DFT results

- Sc3BiSe2 (Immm): SevenNet-l3i5 (machine-learned potential) volume 22.6 Å³/atom